Simulation summary

Formula & Symmetry & Theory & Remark & Energy relative to the composition-weighted average of MnCuIn4 and MnAuIn4 in their I422 forms [meV atom⁻¹] \\
\hline
tetragonal intermetallic Mn2CuAuIn8 & P422 & GGA-PBEsol & not the ground state; doubtful: it includes the strain energy of another functional's geometry & 2.673 \\